According to DFT (PBEsol), SiGe [P6_3/mmc] has a bulk modulus of 82 GPa.